{"compound": "AlInGa2N2As2", "space_group": "Pm, no. 6", "system": "+3% equibiaxial strain in (001)", "method": "r2SCAN", "largest Ga–ligand distance in the first coordination shell [Å]": 2.049, "perpendicular strain ε⊥ along the (001) normal [%]": -2.061}
{"compound": "CdAl2SeTe3", "space_group": "P1, no. 1", "method": "PBEsol", "shear sound speed (polycrystalline) [km s⁻¹]": 1.882, "Debye temperature ΘD from the average sound velocity [K]": 200.3}
{"compound": "TiRhAg2", "space_group": "I4/mmm", "system": "at 1.5 GPa", "method": "r2SCAN", "density of electronic states g(E) within roughly 0.2 eV on either side of the Fermi level [states/eV per atom]": 0.414, "mean magnitude of the group velocity on the Fermi surface [10⁵ m/s]": 4.083}
{"compound": "ScBi3Se4Te2", "space_group": "Cm, no. 8", "method": "HSEsol+SOC", "calculated bandgap [eV]": 0.53}
{"compound": "CaAg2Te2", "space_group": "P-3m1", "method": "WC", "lowest zone-center optical phonon frequency (negative if imaginary) [cm⁻¹]": 46.63}
{"compound": "La3Ag", "space_group": "P4/mmm, no. 123", "system": "constrained to the La3Cu lattice", "method": "rMS-RPBEl", "density of electronic states g(E) within roughly 0.2 eV on either side of the Fermi level [states/eV per atom]": 1.257, "mean magnitude of the group velocity on the Fermi surface [10⁵ m/s]": 3.514}
{"compound": "ZrSe5", "space_group": "Cmcm, no. 63", "method": "revTPSS", "remark": "doubtful: it includes the strain energy of another functional's geometry", "formation energy from the elements [eV per atom]": -0.76}
{"compound": "GaBP2", "space_group": "P3m1, no. 156", "method": "HSE06", "remark": "without LO-TO splitting", "highest Γ-point phonon frequency [cm⁻¹]": 759}
{"compound": "V4FeNi", "space_group": "P4/mmm, no. 123", "method": "PBEsol", "volume per atom [Å³ per atom]": 12.0}
{"compound": "Sc3ZnGa2", "space_group": "P4/mmm, no. 123", "method": "rVV10", "remark": "doubtful: it includes the strain energy of another functional's geometry", "formation energy from the elements [eV per atom]": -0.51}
{"compound": "Cd3Hg3Se2Te4", "space_group": "Cm, no. 8", "method": "rev-vdW-DF2", "remark": "doubtful: it includes the strain energy of another functional's geometry", "formation energy from the elements [eV per atom]": -0.26}
{"compound": "RbBeCl3", "space_group": "Cmc21", "system": "+1.6% uniaxial strain along [001]", "method": "r2SCAN", "remark": "without LO-TO splitting", "highest Γ-point phonon frequency [cm⁻¹]": 629}